Simulation summary

Crystal; Space group; Functional; Result
triclinic KCrO₃F; P1; HSE06 hybrid DFT; computed least direct gap 4.29 eV
BaZnSn; P63/mmc; r2SCAN meta-GGA; "width of the hyperbolic range of photon energy 0.00 eV; chroma C* 11; lightness L* 69; redness a* 11; yellowness b* 0.0; least plasma energy over polarisations 0.91 eV"